Relaxed structures from a DFT study of N2H4 adsorbed on Ru(0001) precovered with 1.3 cod per nm²

They can include metastable forms and reference structures, such as a clean host or a free molecule. Learned potentials proposed many of the starting structures, and made any amorphous part.

A slab (C16H28N2Ru100), relaxed in rev-vdW-DF2 with the first 50 atoms held:
146
Lattice="13.5531 0 0 -6.7765 11.7373 0 0 0 25" pbc="T T F"
Ru 0 1.565 6
Ru 2.711 1.565 6
Ru 5.421 1.565 6
Ru 8.132 1.565 6
Ru 10.842 1.565 6
Ru -1.355 3.912 6
Ru 1.355 3.912 6
Ru 4.066 3.912 6
Ru 6.777 3.912 6
Ru 9.487 3.912 6
Ru -2.711 6.26 6
Ru 0 6.26 6
Ru 2.711 6.26 6
Ru 5.421 6.26 6
Ru 8.132 6.26 6
Ru -4.066 8.607 6
Ru -1.355 8.607 6
Ru 1.355 8.607 6
Ru 4.066 8.607 6
Ru 6.776 8.607 6
Ru -5.421 10.955 6
Ru -2.711 10.955 6
Ru 0 10.955 6
Ru 2.711 10.955 6
Ru 5.421 10.955 6
Ru 1.355 0.782 8.138
Ru 4.066 0.782 8.138
Ru 6.777 0.782 8.138
Ru 9.487 0.782 8.138
Ru 12.198 0.782 8.138
Ru 0 3.13 8.138
Ru 2.711 3.13 8.138
Ru 5.421 3.13 8.138
Ru 8.132 3.13 8.138
Ru 10.843 3.13 8.138
Ru -1.355 5.477 8.138
Ru 1.355 5.477 8.138
Ru 4.066 5.477 8.138
Ru 6.777 5.477 8.138
Ru 9.487 5.477 8.138
Ru -2.711 7.825 8.138
Ru 0 7.825 8.138
Ru 2.711 7.825 8.138
Ru 5.421 7.825 8.138
Ru 8.132 7.825 8.138
Ru -4.066 10.172 8.138
Ru -1.355 10.172 8.138
Ru 1.355 10.172 8.138
Ru 4.066 10.172 8.138
Ru 6.777 10.172 8.138
Ru -0.007 1.568 10.263
Ru 2.73 1.583 10.274
Ru 5.427 1.583 10.265
Ru 8.131 1.574 10.269
Ru 10.839 1.567 10.269
Ru -1.348 3.914 10.258
Ru 1.361 3.912 10.273
Ru 4.08 3.908 10.273
Ru 6.756 3.906 10.276
Ru 9.49 3.921 10.28
Ru -2.704 6.26 10.258
Ru -0.01 6.258 10.261
Ru 2.698 6.266 10.258
Ru 5.425 6.258 10.271
Ru 8.139 6.266 10.283
Ru -4.075 8.618 10.283
Ru -1.353 8.618 10.273
Ru 1.355 8.615 10.272
Ru 4.071 8.615 10.257
Ru 6.778 8.629 10.262
Ru -5.442 10.945 10.258
Ru 0 10.949 10.255
Ru -2.708 10.963 10.277
Ru 2.712 10.961 10.263
Ru 5.449 10.954 10.273
Ru 1.368 0.799 12.343
Ru 9.5 0.78 12.319
Ru 0.009 3.149 12.319
Ru 2.653 3.116 12.322
Ru 8.213 3.13 12.33
Ru 10.836 3.126 12.333
Ru -1.403 5.444 12.313
Ru 4.055 5.506 12.35
Ru 9.514 5.492 12.338
Ru -2.705 7.832 12.325
Ru 2.739 7.845 12.292
Ru 5.381 7.858 12.339
Ru -1.37 10.146 12.328
Ru -3.995 10.166 12.326
Ru 1.379 10.195 12.328
Ru 4 10.169 12.322
Ru 4.062 0.803 12.365
Ru 6.837 0.775 12.359
Ru 12.174 0.804 12.373
Ru 6.817 5.439 12.354
Ru 1.324 5.496 12.37
Ru -0.001 7.831 12.366
Ru 8.191 7.83 12.371
Ru 5.441 3.134 12.834
Ru 6.786 10.173 12.831
H 4.377 0.636 14.221
H 6.652 0.576 14.182
H 1.194 0.926 14.196
H 6.533 5.53 14.246
H 4.241 5.605 14.212
H 5.568 7.674 14.169
H 7.87 7.695 14.237
H 12.482 0.895 14.254
C 6.252 1.685 14.318
C 4.635 4.51 14.34
C 5.989 8.762 14.323
C -5.98 11.567 14.335
C 4.805 1.706 14.395
C 6.086 4.481 14.422
C 7.437 8.761 14.397
C 6.123 11.563 14.406
N 0.881 5.988 14.489
N 0.389 7.373 14.473
H 0.073 5.374 14.679
H 1.172 7.993 14.725
H 2.693 3.852 14.903
H 8.195 2.253 14.966
H 4.051 9.291 15.002
H -4.036 10.984 14.972
H -0.392 7.497 15.133
H 1.591 5.864 15.226
C 7.16 2.346 15.342
C 3.714 3.813 15.33
C -5.07 10.89 15.349
C 5.089 9.419 15.358
C 4.075 2.342 15.575
C 6.84 3.83 15.579
C -5.379 9.403 15.568
C 5.369 10.915 15.562
H 7.782 4.379 15.734
H -4.435 8.86 15.729
H 4.413 11.445 15.694
H 3.152 1.776 15.777
H 7.125 1.779 16.294
H 3.689 4.373 16.29
H 5.163 8.87 16.32
H -5.105 11.441 16.312
H 4.705 2.239 16.475
H 6.245 3.96 16.501
H 7.567 9.261 16.481
H 5.951 11.078 16.488

A slab (C16H28N2Ru100), relaxed in rev-vdW-DF2 with the first 50 atoms held:
146
Lattice="13.5531 0 0 -6.7765 11.7373 0 0 0 25" pbc="T T F"
Ru 0 1.565 6
Ru 2.711 1.565 6
Ru 5.421 1.565 6
Ru 8.132 1.565 6
Ru 10.842 1.565 6
Ru -1.355 3.912 6
Ru 1.355 3.912 6
Ru 4.066 3.912 6
Ru 6.777 3.912 6
Ru 9.487 3.912 6
Ru -2.711 6.26 6
Ru 0 6.26 6
Ru 2.711 6.26 6
Ru 5.421 6.26 6
Ru 8.132 6.26 6
Ru -4.066 8.607 6
Ru -1.355 8.607 6
Ru 1.355 8.607 6
Ru 4.066 8.607 6
Ru 6.776 8.607 6
Ru -5.421 10.955 6
Ru -2.711 10.955 6
Ru 0 10.955 6
Ru 2.711 10.955 6
Ru 5.421 10.955 6
Ru 1.355 0.782 8.138
Ru 4.066 0.782 8.138
Ru 6.777 0.782 8.138
Ru 9.487 0.782 8.138
Ru 12.198 0.782 8.138
Ru 0 3.13 8.138
Ru 2.711 3.13 8.138
Ru 5.421 3.13 8.138
Ru 8.132 3.13 8.138
Ru 10.843 3.13 8.138
Ru -1.355 5.477 8.138
Ru 1.355 5.477 8.138
Ru 4.066 5.477 8.138
Ru 6.777 5.477 8.138
Ru 9.487 5.477 8.138
Ru -2.711 7.825 8.138
Ru 0 7.825 8.138
Ru 2.711 7.825 8.138
Ru 5.421 7.825 8.138
Ru 8.132 7.825 8.138
Ru -4.066 10.172 8.138
Ru -1.355 10.172 8.138
Ru 1.355 10.172 8.138
Ru 4.066 10.172 8.138
Ru 6.777 10.172 8.138
Ru 0.001 1.558 10.266
Ru 2.714 1.561 10.265
Ru 5.429 1.565 10.271
Ru 8.138 1.59 10.277
Ru 10.843 1.56 10.276
Ru -1.34 3.918 10.254
Ru 1.363 3.903 10.281
Ru 4.061 3.913 10.257
Ru 6.793 3.904 10.268
Ru 9.474 3.898 10.273
Ru 8.132 6.242 10.282
Ru -2.71 6.261 10.26
Ru -0.002 6.256 10.26
Ru 2.711 6.252 10.264
Ru 5.427 6.258 10.276
Ru -4.067 8.607 10.267
Ru -1.359 8.609 10.268
Ru 1.35 8.609 10.261
Ru 4.083 8.61 10.274
Ru 6.788 8.636 10.266
Ru -5.434 10.938 10.263
Ru 0.006 10.944 10.28
Ru 2.705 10.945 10.275
Ru -2.698 10.957 10.266
Ru 5.443 10.951 10.263
Ru 6.746 0.717 12.33
Ru 1.379 0.844 12.323
Ru 4.074 0.779 12.316
Ru 0.001 3.128 12.32
Ru 2.722 3.104 12.331
Ru -1.387 5.473 12.302
Ru 4.052 5.509 12.324
Ru 9.518 5.532 12.323
Ru -2.703 7.79 12.318
Ru 2.756 7.826 12.296
Ru 5.394 7.764 12.321
Ru -1.354 10.192 12.331
Ru 1.368 10.159 12.335
Ru 9.436 0.759 12.351
Ru 12.255 0.806 12.356
Ru 5.396 3.09 12.36
Ru 10.886 3.138 12.356
Ru 1.364 5.481 12.369
Ru 6.792 5.481 12.374
Ru -0.002 7.812 12.371
Ru 8.145 7.81 12.36
Ru 4.049 10.127 12.354
Ru -4.024 10.177 12.358
Ru 8.138 3.11 12.831
Ru 6.785 10.166 12.831
H 11.981 0.641 14.218
H 9.648 0.956 14.244
H 10.872 2.898 14.214
H 5.326 3.376 14.184
H 6.519 5.315 14.228
H -3.999 9.962 14.2
H 4.014 10.412 14.188
C 9.729 3.108 14.346
C 6.483 3.16 14.322
H 8.358 8.029 14.262
C -5.15 10.177 14.329
C 5.166 10.22 14.332
C 8.97 1.873 14.42
C 7.231 4.4 14.388
C 7.66 8.934 14.422
C 5.905 11.466 14.387
N 0.941 5.959 14.475
N 0.42 7.335 14.477
H 0.162 5.327 14.713
H 1.195 7.968 14.724
H 2.112 0.421 14.927
H 5.971 1.212 14.992
H 10.212 5.078 14.971
H 4.675 8.272 15.008
H 1.706 5.853 15.157
H -0.351 7.437 15.151
C -5.269 11.321 15.322
C 6.592 2.05 15.355
C 9.601 4.239 15.351
C 5.287 9.117 15.371
C 0.065 0.064 15.546
C 8.029 1.558 15.58
C 8.157 4.718 15.56
C 6.728 8.64 15.595
H 8.014 0.467 15.731
H 0.07 1.156 15.687
H 8.165 5.807 15.723
H 6.718 7.554 15.78
H 6.137 2.385 16.309
H 10.054 3.934 16.317
H 4.831 9.451 16.326
H -4.8 11.03 16.284
H 8.454 1.998 16.5
H 7.726 4.27 16.474
H 7.156 9.105 16.5
H 6.423 11.364 16.47

A slab (C16H28N2Ru100), relaxed in rev-vdW-DF2 with the first 50 atoms held:
146
Lattice="13.5531 0 0 -6.7765 11.7373 0 0 0 25" pbc="T T F"
Ru 0 1.565 6
Ru 2.711 1.565 6
Ru 5.421 1.565 6
Ru 8.132 1.565 6
Ru 10.842 1.565 6
Ru -1.355 3.912 6
Ru 1.355 3.912 6
Ru 4.066 3.912 6
Ru 6.777 3.912 6
Ru 9.487 3.912 6
Ru -2.711 6.26 6
Ru 0 6.26 6
Ru 2.711 6.26 6
Ru 5.421 6.26 6
Ru 8.132 6.26 6
Ru -4.066 8.607 6
Ru -1.355 8.607 6
Ru 1.355 8.607 6
Ru 4.066 8.607 6
Ru 6.776 8.607 6
Ru -5.421 10.955 6
Ru -2.711 10.955 6
Ru 0 10.955 6
Ru 2.711 10.955 6
Ru 5.421 10.955 6
Ru 1.355 0.782 8.138
Ru 4.066 0.782 8.138
Ru 6.777 0.782 8.138
Ru 9.487 0.782 8.138
Ru 12.198 0.782 8.138
Ru 0 3.13 8.138
Ru 2.711 3.13 8.138
Ru 5.421 3.13 8.138
Ru 8.132 3.13 8.138
Ru 10.843 3.13 8.138
Ru -1.355 5.477 8.138
Ru 1.355 5.477 8.138
Ru 4.066 5.477 8.138
Ru 6.777 5.477 8.138
Ru 9.487 5.477 8.138
Ru -2.711 7.825 8.138
Ru 0 7.825 8.138
Ru 2.711 7.825 8.138
Ru 5.421 7.825 8.138
Ru 8.132 7.825 8.138
Ru -4.066 10.172 8.138
Ru -1.355 10.172 8.138
Ru 1.355 10.172 8.138
Ru 4.066 10.172 8.138
Ru 6.777 10.172 8.138
Ru -0.009 1.578 10.258
Ru 2.715 1.55 10.27
Ru 5.426 1.568 10.275
Ru 8.136 1.56 10.27
Ru 10.834 1.563 10.273
Ru -1.348 3.912 10.271
Ru 1.352 3.916 10.256
Ru 4.065 3.935 10.259
Ru 6.762 3.915 10.281
Ru 9.489 3.921 10.258
Ru -2.711 6.248 10.275
Ru 2.731 6.247 10.274
Ru 5.403 6.25 10.261
Ru -0.005 6.265 10.275
Ru 8.134 6.258 10.28
Ru -4.067 8.627 10.271
Ru -1.355 8.612 10.267
Ru 1.354 8.601 10.271
Ru 4.056 8.604 10.261
Ru 6.784 8.619 10.267
Ru -5.409 10.948 10.273
Ru -2.727 10.945 10.271
Ru 0 10.96 10.27
Ru 2.71 10.96 10.265
Ru 5.426 10.959 10.258
Ru 1.33 0.805 12.348
Ru 6.793 0.8 12.334
Ru 9.489 0.778 12.336
Ru 12.172 0.795 12.326
Ru -0.013 3.095 12.309
Ru 2.713 3.127 12.335
Ru 5.468 3.079 12.325
Ru 8.148 3.124 12.331
Ru 10.829 3.118 12.322
Ru 9.464 5.428 12.324
Ru 0.023 7.85 12.319
Ru 2.681 7.893 12.326
Ru 5.382 7.866 12.342
Ru -1.273 10.171 12.329
Ru 1.35 10.155 12.331
Ru 4.074 10.204 12.317
Ru 6.707 10.168 12.319
Ru 4.109 0.755 12.359
Ru 6.8 5.436 12.368
Ru -1.35 5.467 12.384
Ru 1.355 5.501 12.364
Ru -2.668 7.838 12.356
Ru 8.13 7.85 12.358
Ru 4.082 5.474 12.831
Ru -4.067 10.175 12.827
H 1.493 0.927 14.2
H 3.783 0.869 14.238
H 2.538 3.214 14.194
H 1.45 5.203 14.244
H 6.772 5.789 14.232
H -2.873 7.667 14.171
H 8.415 7.7 14.218
H 5.657 7.804 14.165
C 3.292 4.099 14.339
C 4.916 6.897 14.32
C -3.272 8.769 14.323
C -4.878 11.572 14.334
C 2.58 5.362 14.418
C 5.633 5.64 14.401
C -4.72 8.775 14.392
C -3.429 11.553 14.415
N -1.404 5.385 14.584
H -0.201 3.816 14.839
H 4.807 2.727 14.936
H -2.372 5.601 14.852
H 6.725 10.98 14.942
H -0.821 6.145 14.957
H 3.457 8.3 14.968
H -1.329 9.329 14.978
H -1.76 3.486 15.057
C 4.344 3.646 15.339
N -1.041 4.177 15.329
C 3.89 7.355 15.344
C -5.798 10.891 15.334
C -2.365 9.425 15.351
C 5.448 4.684 15.577
C 2.764 6.338 15.576
C 8.087 9.41 15.563
C -2.683 10.909 15.579
H 1.82 6.883 15.735
H 7.152 8.854 15.74
H -1.741 11.457 15.74
H 6.399 4.161 15.76
H 3.859 3.358 16.295
H 4.397 7.604 16.298
H -2.409 8.863 16.307
H -5.786 11.448 16.293
H 5.236 5.281 16.481
H 2.945 5.753 16.496
H -4.854 9.283 16.474
H -3.286 11.044 16.494

A slab (C16H28N2Ru100), relaxed in rev-vdW-DF2 with the first 50 atoms held:
146
Lattice="13.5531 0 0 -6.7765 11.7373 0 0 0 25" pbc="T T F"
Ru 0 1.565 6
Ru 2.711 1.565 6
Ru 5.421 1.565 6
Ru 8.132 1.565 6
Ru 10.842 1.565 6
Ru -1.355 3.912 6
Ru 1.355 3.912 6
Ru 4.066 3.912 6
Ru 6.777 3.912 6
Ru 9.487 3.912 6
Ru -2.711 6.26 6
Ru 0 6.26 6
Ru 2.711 6.26 6
Ru 5.421 6.26 6
Ru 8.132 6.26 6
Ru -4.066 8.607 6
Ru -1.355 8.607 6
Ru 1.355 8.607 6
Ru 4.066 8.607 6
Ru 6.776 8.607 6
Ru -5.421 10.955 6
Ru -2.711 10.955 6
Ru 0 10.955 6
Ru 2.711 10.955 6
Ru 5.421 10.955 6
Ru 1.355 0.782 8.138
Ru 4.066 0.782 8.138
Ru 6.777 0.782 8.138
Ru 9.487 0.782 8.138
Ru 12.198 0.782 8.138
Ru 0 3.13 8.138
Ru 2.711 3.13 8.138
Ru 5.421 3.13 8.138
Ru 8.132 3.13 8.138
Ru 10.843 3.13 8.138
Ru -1.355 5.477 8.138
Ru 1.355 5.477 8.138
Ru 4.066 5.477 8.138
Ru 6.777 5.477 8.138
Ru 9.487 5.477 8.138
Ru -2.711 7.825 8.138
Ru 0 7.825 8.138
Ru 2.711 7.825 8.138
Ru 5.421 7.825 8.138
Ru 8.132 7.825 8.138
Ru -4.066 10.172 8.138
Ru -1.355 10.172 8.138
Ru 1.355 10.172 8.138
Ru 4.066 10.172 8.138
Ru 6.777 10.172 8.138
Ru 8.114 1.55 10.26
Ru 0 1.553 10.266
Ru 2.7 1.575 10.253
Ru 5.437 1.552 10.262
Ru 10.845 1.573 10.271
Ru -1.36 3.929 10.269
Ru 1.354 3.922 10.269
Ru 4.066 3.909 10.268
Ru 6.77 3.9 10.27
Ru 9.49 3.919 10.284
Ru -0.018 6.249 10.274
Ru -2.696 6.254 10.273
Ru 2.71 6.267 10.267
Ru 5.418 6.265 10.262
Ru 8.139 6.266 10.262
Ru -4.072 8.616 10.276
Ru -1.353 8.595 10.285
Ru 1.357 8.606 10.282
Ru 4.065 8.602 10.271
Ru 6.773 8.612 10.262
Ru -5.407 10.955 10.266
Ru -2.712 10.951 10.261
Ru -0.006 10.979 10.268
Ru 2.701 10.957 10.275
Ru 5.419 10.956 10.255
Ru 12.194 0.736 12.322
Ru 1.365 0.788 12.323
Ru 2.722 3.143 12.311
Ru 5.401 3.193 12.323
Ru 4.054 5.448 12.331
Ru 6.789 5.44 12.299
Ru 1.441 5.476 12.331
Ru 9.424 5.456 12.324
Ru 2.715 7.84 12.336
Ru 1.401 10.117 12.324
Ru -4.081 10.169 12.32
Ru 4.079 10.17 12.318
Ru 6.778 10.24 12.307
Ru 9.522 0.738 12.352
Ru 4.029 0.786 12.357
Ru 0.057 3.123 12.357
Ru 8.09 3.152 12.361
Ru 10.837 3.16 12.366
Ru -2.724 7.843 12.354
Ru 0.042 7.803 12.368
Ru 5.422 7.822 12.365
Ru 8.092 7.834 12.375
Ru -1.347 10.171 12.353
Ru 6.791 0.77 12.828
Ru -1.346 5.473 12.83
H 4.007 0.567 14.196
H 9.551 0.99 14.193
H -0.098 2.925 14.177
H 8.371 2.962 14.229
H 11.173 2.963 14.215
H -2.567 7.931 14.217
H -1.586 10.368 14.238
C 5.16 0.777 14.322
C 8.398 0.804 14.333
C -0.515 4.031 14.312
C -2.157 6.84 14.34
H -0.281 7.894 14.261
C 7.665 2.055 14.397
C -1.961 4.037 14.392
C -0.707 6.834 14.426
C -0.875 11.269 14.405
N 6.006 7.717 14.475
N 7.44 8.028 14.492
H 7.532 9.046 14.64
H 5.893 6.721 14.717
H 9.464 6.13 14.854
H 4.674 2.747 14.952
H 1.424 4.622 14.95
H 2.1 10.581 14.985
H 5.486 8.309 15.138
C 5.284 1.907 15.331
C 0.39 4.702 15.333
C -3.081 6.125 15.315
H 7.914 7.523 15.256
C 1.495 11.426 15.359
C 6.726 2.386 15.553
C -2.692 4.666 15.575
C 0.055 6.181 15.576
C 0.05 10.956 15.578
H 6.722 3.479 15.695
H 0.993 6.738 15.73
H 9.951 4.083 15.792
H 0.049 9.868 15.754
H 8.732 0.005 16.317
H 4.822 1.599 16.291
H 0.368 4.132 16.284
H -3.152 6.692 16.267
H 7.145 1.949 16.478
H -2.051 4.584 16.47
H -0.538 6.303 16.5
H -0.376 11.418 16.487

A slab (C16H24Ru100), relaxed in rev-vdW-DF2 with the first 50 atoms held:
140
Lattice="13.5531 0 0 -6.7765 11.7373 0 0 0 25" pbc="T T F"
Ru 0 1.565 6
Ru 2.711 1.565 6
Ru 5.421 1.565 6
Ru 8.132 1.565 6
Ru 10.842 1.565 6
Ru -1.355 3.912 6
Ru 1.355 3.912 6
Ru 4.066 3.912 6
Ru 6.777 3.912 6
Ru 9.487 3.912 6
Ru -2.711 6.26 6
Ru 0 6.26 6
Ru 2.711 6.26 6
Ru 5.421 6.26 6
Ru 8.132 6.26 6
Ru -4.066 8.607 6
Ru -1.355 8.607 6
Ru 1.355 8.607 6
Ru 4.066 8.607 6
Ru 6.776 8.607 6
Ru -5.421 10.955 6
Ru -2.711 10.955 6
Ru 0 10.955 6
Ru 2.711 10.955 6
Ru 5.421 10.955 6
Ru 1.355 0.782 8.138
Ru 4.066 0.782 8.138
Ru 6.777 0.782 8.138
Ru 9.487 0.782 8.138
Ru 12.198 0.782 8.138
Ru 0 3.13 8.138
Ru 2.711 3.13 8.138
Ru 5.421 3.13 8.138
Ru 8.132 3.13 8.138
Ru 10.843 3.13 8.138
Ru -1.355 5.477 8.138
Ru 1.355 5.477 8.138
Ru 4.066 5.477 8.138
Ru 6.777 5.477 8.138
Ru 9.487 5.477 8.138
Ru -2.711 7.825 8.138
Ru 0 7.825 8.138
Ru 2.711 7.825 8.138
Ru 5.421 7.825 8.138
Ru 8.132 7.825 8.138
Ru -4.066 10.172 8.138
Ru -1.355 10.172 8.138
Ru 1.355 10.172 8.138
Ru 4.066 10.172 8.138
Ru 6.777 10.172 8.138
Ru 0.003 1.557 10.267
Ru 2.711 1.558 10.261
Ru 5.427 1.564 10.27
Ru 8.138 1.59 10.277
Ru 10.844 1.562 10.276
Ru -1.341 3.918 10.26
Ru 1.357 3.906 10.276
Ru 4.061 3.914 10.259
Ru 6.792 3.903 10.267
Ru 9.478 3.901 10.271
Ru 8.136 6.241 10.283
Ru -2.71 6.256 10.268
Ru 0.002 6.26 10.276
Ru 2.709 6.255 10.269
Ru 5.428 6.26 10.275
Ru -4.066 8.608 10.265
Ru -1.356 8.602 10.265
Ru 1.353 8.605 10.264
Ru 4.079 8.605 10.275
Ru 6.783 8.633 10.267
Ru -5.435 10.937 10.264
Ru 0.007 10.944 10.283
Ru 2.704 10.946 10.272
Ru 5.44 10.948 10.264
Ru -2.701 10.955 10.26
Ru 6.744 0.718 12.327
Ru 1.379 0.841 12.323
Ru 4.072 0.775 12.314
Ru 0.011 3.143 12.324
Ru 2.713 3.109 12.327
Ru -1.333 5.494 12.33
Ru 1.364 5.466 12.335
Ru 4.036 5.507 12.324
Ru 9.517 5.532 12.325
Ru -2.686 7.791 12.322
Ru -0.003 7.826 12.338
Ru 2.705 7.798 12.323
Ru 5.388 7.76 12.325
Ru 1.356 10.143 12.332
Ru -1.352 10.182 12.329
Ru 9.439 0.763 12.352
Ru 12.249 0.798 12.355
Ru 5.396 3.087 12.357
Ru 10.883 3.134 12.354
Ru 6.798 5.481 12.374
Ru 8.141 7.807 12.359
Ru 4.043 10.127 12.351
Ru -4.024 10.175 12.357
Ru 8.136 3.111 12.821
Ru 6.784 10.162 12.821
H 11.973 0.624 14.215
H 9.661 0.969 14.241
H 10.884 2.915 14.205
H 5.326 3.364 14.18
H 6.509 5.31 14.225
H -4.005 9.959 14.2
H 3.998 10.393 14.179
C 9.736 3.122 14.334
C 6.486 3.155 14.317
H 8.361 8.022 14.254
C -5.157 10.17 14.327
C 5.156 10.201 14.319
C 8.981 1.885 14.417
C 7.227 4.399 14.384
C 7.656 8.925 14.414
C 5.894 11.447 14.385
H 2.085 0.421 14.919
H 10.198 5.11 14.931
H 5.998 1.194 14.972
H 4.67 8.241 14.977
C 6.601 2.041 15.344
C 9.605 4.264 15.327
C 5.275 9.088 15.348
C -5.283 11.314 15.319
C 0.048 0.038 15.55
C 8.043 1.571 15.579
C 8.157 4.718 15.553
C 6.718 8.621 15.579
H 8.043 0.483 15.747
H 0.042 1.127 15.711
H 8.15 5.805 15.729
H 6.715 7.535 15.762
H 6.131 2.362 16.295
H 10.081 3.982 16.287
H 4.807 9.407 16.3
H -4.803 11.031 16.277
H 8.461 2.03 16.493
H 7.739 4.255 16.464
H 7.139 9.086 16.489
H 6.409 11.319 16.466
